crystal, space group, case, functional, remark, result
Sr3CuFe2O6, P4/mmm, "neutral O interstitial, 48-atom cell", revPBE, doubtful, M_tot per cell 26.97 Bohr magnetons
cubic BAs, F-43m, "neutral As interstitial, 32-atom cell", PBE+D3(BJ), -, M_tot per cell 0.957 Bohr magnetons; maximum local spin moment 0.602 Bohr magnetons
ordered Ga0.5Al1.5O3, "R3, #146", "Si_Al center (site 3 of 3), dopant: Si, 16.7%", vdW-DF, doubtful, M_tot per cell 0.000 Bohr magnetons; maximum local spin moment 0.000 Bohr magnetons
willemite-II silicon nitride, "I-43d, #220", "C_N center, 1 in every 16 substituted", PBE+D3(BJ), -, M_tot per cell 1 Bohr magnetons; maximum local spin moment 0.631 Bohr magnetons
nickel chromate, "Cmcm, #63", "Nb_Cr center, dopant: Nb, 25%", PBEsol, -, M_tot per cell 6.999 Bohr magnetons; maximum local spin moment 1.279 Bohr magnetons
TiSiC2, "R3m, #160", "Ti_i× center, 28-atom host supercell", r2SCAN, "doubtful: the moment doesn't fit the electron count, so bands are partly filled on this k-mesh", M_tot per cell 1.506 Bohr magnetons; maximum local spin moment 0.269 Bohr magnetons
aluminum vanadium nitride (Al3V3N8), "R3, #146", "C_N center (next to 3 Al), dopant: C, 6.25%", revTPSS, -, M_tot per cell 1 Bohr magnetons; maximum local spin moment 0.233 Bohr magnetons
orthorhombic MgGeN2, Pna21, "Cu substituting for Mg, 1 in 8", LDA, -, M_tot per cell 0.999 Bohr magnetons; maximum local spin moment 0.453 Bohr magnetons
3C-silicon carbide, "F-43m, #216", "Bi_Si center, 1 in every 16 substituted", PBE, doubtful, M_tot per cell 0.405 Bohr magnetons; maximum local spin moment 0.019 Bohr magnetons
ordered Ge1.5Si1.5N4, "R3, #146", "V_N× center (next to 3 Si), 28-atom host supercell", PBE, -, M_tot per cell 1 Bohr magnetons; maximum local spin moment 0.099 Bohr magnetons
indium gallium aluminum nitride (InGaAlN3), "Cm, #8", "Cd_In center (site 2 of 2), 1 in every 6 substituted", PBE, -, M_tot per cell 0.944 Bohr magnetons; maximum local spin moment 0.205 Bohr magnetons
tetragonal yttrium oxychloride, -, "H_i× center, 24-atom host supercell", PBE, doubtful, M_tot per cell 0.000 Bohr magnetons; maximum local spin moment 0.000 Bohr magnetons